Simulation summary

a-Si:H with 10 at.% H (H12Si108 model), reaction Si-Si + HBr → Si-Br + H-Si of one molecule with one Si-Si bond, at one 2.29 Å bond picked as typical, with the attacked Si bonded to 1 H and 3 Si, and the leaving Si to 4 Si at angles of 103°, 113° and 123° to the bond, in the product by r²SCAN+rVV10 (remark: a learned potential made the glass; other bonds change too; the attacked bond doesn't fully break) -> Si(attacked)–Si(leaving) distance 2.29 Å, d(Si–Br) between the attacked atom and the Br from the molecule 2.57 Å, r(Br_mol···H_transferred) 3.11 Å, leaving Si–transferred H separation 1.65 Å
amorphous Si40C44H60 (SiC:H, [H] = 42 at.%), reaction Si-Si + CH3OH → Si-OCH3 + H-Si of one molecule with one Si-Si bond, at one 2.4 Å bond picked for a low transition state and for a low product, with the attacked Si bonded to 3 C and 1 Si, and the leaving Si to 3 C and 1 Si at angles of 96°, 101° and 118° to the bond, in the product by r²SCAN+rVV10 (remark: the glass is a bond-switching model) -> Si(attacked)–Si(leaving) distance 3.59 Å, d(Si–O) between the attacked atom and the O from the molecule 1.68 Å, r(O_mol···H_transferred) 4.09 Å, leaving Si–transferred H separation 1.50 Å